Calculated properties

KPPtSi₂ in No. 107 by PBEsol → density 5.96 g/cm³, energy above competing phases 146 meV/atom, states at Fermi level 0.35 per eV per atom